Computed values

r²SCAN with independent particles and HSE06's gap, at 589 nm predicts that Ba<sub>11</sub>Zr<sub>5</sub>Sb<sub>6</sub>O<sub>33</sub> (space group R3m, No. 160) has a birefringence at 589 nm, if that lies below the direct gap of 0.046 and a refractive index at 589 nm, if that lies below the direct gap of 2.24.
r²SCAN+U with independent particles and r²SCAN+U's gap, at 589 nm gives Ba<sub>2</sub>CuWO<sub>6</sub> (space group I4/mmm, No. 139) a birefringence at 589 nm, if that lies below the direct gap of 0.454 and a refractive index at 589 nm, if that lies below the direct gap of 2.60.
r²SCAN with independent particles and HSE06's gap, at 589 nm predicts that GaAsHCl (space group P3m1) has a birefringence at 589 nm, if that lies below the direct gap of 0.699 and a refractive index at 589 nm, if that lies below the direct gap of 2.57.
r²SCAN with independent particles and HSE06's gap, at 589 nm predicts that scheelite-type PbMoO<sub>4</sub> has a birefringence at 589 nm, if that lies below the direct gap of 0.107 and a refractive index at 589 nm, if that lies below the direct gap of 2.36.
r²SCAN with independent particles and HSE06's gap, at 589 nm predicts that FrH (space group Pm-3m) has a birefringence at 589 nm, if that lies below the direct gap of 0.000 and a refractive index at 589 nm, if that lies below the direct gap of 1.95.
r²SCAN with independent particles and HSE06's gap, at 589 nm gives Y<sub>4</sub>Si<sub>3</sub>H<sub>4</sub>Br<sub>4</sub>F<sub>10</sub> (space group P-1, No. 2) a birefringence at 589 nm, if that lies below the direct gap of 0.362 and a refractive index at 589 nm, if that lies below the direct gap of 1.88.
r²SCAN with independent particles and HSE06's gap, at 589 nm gives sillenite-type Bi<sub>12</sub>TiO<sub>20</sub> a birefringence at 589 nm, if that lies below the direct gap of 0.000 and a refractive index at 589 nm, if that lies below the direct gap of 2.40.
r²SCAN with independent particles and HSE06's gap, at 589 nm gives Be<sub>2</sub>GeSiN<sub>4</sub> (space group I-4, No. 82) a birefringence at 589 nm, if that lies below the direct gap of 0.000 and a refractive index at 589 nm, if that lies below the direct gap of 2.14.
r²SCAN with independent particles and G0W0's gap, at 589 nm predicts that B1 MgSe has a birefringence at 589 nm, if that lies below the direct gap of 0.000 and a refractive index at 589 nm, if that lies below the direct gap of 2.41.
r²SCAN with independent particles and HSE06's gap, at 589 nm predicts that LiMg<sub>11</sub>HgAu<sub>5</sub>Al<sub>6</sub>O<sub>24</sub> (space group P2/m, No. 10) has a birefringence at 589 nm, if that lies below the direct gap of 0.505 and a refractive index at 589 nm, if that lies below the direct gap of 2.44.
r²SCAN with independent particles and HSE06's gap, at 589 nm gives YSiS3 (space group R-3) a birefringence at 589 nm, if that lies below the direct gap of 0.323 and a refractive index at 589 nm, if that lies below the direct gap of 2.48.